DFT results

Compound, Case, Functional, Remark, "ΔE_seg (free surface) for an antisite atom moving from a bulk CoSi substitutional site onto the CoSi fracture surface, negative if bound [eV]"
Si substituting for Co at the coincidence interface of B20 CoSi(001) with Ru(0001), "one antisite atom per 0.96 nm², matched at 5:15 surface cells, rotated by 11.6°, Ru strained by 2.5% and -1.4%", r2SCAN meta-GGA, "not checked against measurements; an idealized interface, with no sites tried inside the Ru; r2SCAN probably overstates its magnetism; the host has moments that may be an artifact; the interface was relaxed in a higher electronic state; the conductor would break within itself first", -2.15